Simulation summary

Compound & Symmetry & Case & Theory & Result \\
\hline
TaAg2In & P4mm, no. 99 & - & HSE06 & electronic density of states near the Fermi level (within about 0.2 eV) 0.349 states/eV per atom; average electron speed at the Fermi level 6.385 10⁵ m/s \\
Cd3ZnS3Te & Pm & -1% biaxial strain in the (010) plane & MACE-MPA-0+D3(BJ) (machine-learned potential) & cell volume per atom 25.7 Å^3/atom \\